Calculated properties

Within LDA on r2SCAN+rVV10 geometries, the TiN/o-Hf$_{0.5}$Zr$_{0.5}$O$_2$/TiN stack in short circuit ((001)-oriented Pca2_1 film, N-terminated (111) electrodes) (8 cation planes thick, ordered alloy, rock-salt TiN strained to fit the film, abrupt single-domain model, polarization counted from cubic fluorite, with 1 O removed for each outermost cation at its top interface) (remark: not checked against measurements; an electrode reconstructed; such voltages were far off in lab checks, mostly with the wrong sign) is found to have a built-in voltage (top electron barrier minus bottom, at zero displacement field) of -1.19 V.

a shorted capacitor of wurtzite Al0.67Sc0.33N (0001) between Mo(110) electrodes (8 cation planes thick, ordered alloy with zigzag chains of the rarer cation, bcc Mo strained to fit the film, abrupt single-domain model, with Pt in place of the metal of the electrode's first plane at its top interface) was studied in RPBE on r2SCAN+rVV10 geometries (remark: not checked against measurements; an electrode reconstructed; such voltages were far off in lab checks, mostly with the wrong sign), where its built-in voltage (top electron barrier minus bottom, at zero displacement field) equals 0.51 V.